DFT results

With strained cells' stresses (r²SCAN), we obtain for BiGa2S4 (P4/nnc, No. 126) a longitudinal elastic constant c_l (input to AMSET) of 51 GPa.
Calculations on pyrochlore Y2Ge2O7 (Fd-3m, No. 227) with strained cells' stresses (r²SCAN) yield a longitudinal elastic constant c_l (input to AMSET) of 381 GPa.
Calculations on tetradymite Bi2Te2S (temperature: 600, bands: hse06, carriers: holes, doping: 19) with strained cells' stresses (r²SCAN+rVV10) yield a longitudinal elastic constant c_l (input to AMSET) of 55 GPa.
Calculations on Hf2N2S (Immm, No. 71) with strained cells' stresses (r²SCAN) yield a longitudinal elastic constant c_l (input to AMSET) of 239 GPa.